formula  space group  theory  result
RbNa₂PuI₆  R3  r²SCAN+U  ⟨q_Bader⟩(Rb) 0.84 e; ⟨q_Bader⟩(Na) 0.88 e; ⟨q_Bader⟩(Pu) 1.82 e; ⟨q_Bader⟩(I) -0.74 e
LaCu2Si  R-3m  DFT (r2SCAN)  ⟨q_Bader⟩(La) 1.39 e; ⟨q_Bader⟩(Cu) -0.48 e; ⟨q_Bader⟩(Si) -0.44 e
C₁₀H₁₀Br₂N₂O₃  P1̄  r²SCAN+rVV10  ⟨q_Bader⟩(C) 0.51 e; ⟨q_Bader⟩(H) 0.12 e; ⟨q_Bader⟩(O) -1.21 e; ⟨q_Bader⟩(N) -1.31 e; ⟨q_Bader⟩(Br) -0.01 e
Cs₂TaBr₅Cl  I4mm  r²SCAN+rVV10  ⟨q_Bader⟩(Cs) 0.86 e; ⟨q_Bader⟩(Ta) 2.10 e; ⟨q_Bader⟩(Br) -0.63 e; ⟨q_Bader⟩(Cl) -0.64 e
NaAcSe₂  R3̄m  r²SCAN+rVV10  ⟨q_Bader⟩(Na) 0.86 e; ⟨q_Bader⟩(Ac) 1.99 e; ⟨q_Bader⟩(Se) -1.43 e
Ti₅VAu₂  P4̄m2  DFT (r2SCAN)  ⟨q_Bader⟩(Ti) 0.91 e; ⟨q_Bader⟩(V) 0.26 e; ⟨q_Bader⟩(Au) -2.42 e
Ag₅TeS₆  C2/m  DFT (r2SCAN)  ⟨q_Bader⟩(Ag) 0.54 e; ⟨q_Bader⟩(Te) 1.23 e; ⟨q_Bader⟩(S) -0.65 e
rutile MoO₂  -  r²SCAN+U  ⟨q_Bader⟩(Mo) 2.37 e; ⟨q_Bader⟩(O) -1.18 e
BaIn2P2  P21/c  r²SCAN+rVV10  ⟨q_Bader⟩(Ba) 1.40 e; ⟨q_Bader⟩(In) 0.54 e; ⟨q_Bader⟩(P) -1.24 e
C22H18O8Zn  C2  r²SCAN+rVV10  ⟨q_Bader⟩(Zn) 1.40 e; ⟨q_Bader⟩(H) 0.26 e; ⟨q_Bader⟩(C) 0.18 e; ⟨q_Bader⟩(O) -1.26 e
TiV₄W₅  P4/mmm  DFT (r2SCAN)  ⟨q_Bader⟩(Ti) 1.17 e; ⟨q_Bader⟩(V) 0.73 e; ⟨q_Bader⟩(W) -0.82 e
Ti₂NiPt₂CuAl₂  P4̄m2  DFT (r2SCAN)  ⟨q_Bader⟩(Ti) 1.51 e; ⟨q_Bader⟩(Ni) -0.73 e; ⟨q_Bader⟩(Pt) -2.65 e; ⟨q_Bader⟩(Cu) -0.57 e; ⟨q_Bader⟩(Al) 1.78 e